Q: What does r²SCAN+rVV10 give for pyrite-type Se$_{2}$Zn (remark: with most of the surface rearranged)?
A: The elongation of the equilibrium shape is 1, the flatness of the equilibrium shape is 1, the share of the equilibrium shape on its main form of face is 62 %, the mean surface energy of the equilibrium shape is 0.441 J/m², the formation energy of a 5 nm particle is -0.372 eV per atom and the sphericity of the equilibrium shape is 0.92.

Task: estimate the r²SCAN result for AsSeZr [Immm, orthorhombic].
Answer: density 6.57 g/cm³, energy above competing phases -11 meV/atom, cohesive energy 4.97 eV/atom and states at Fermi level 0.14 per eV per atom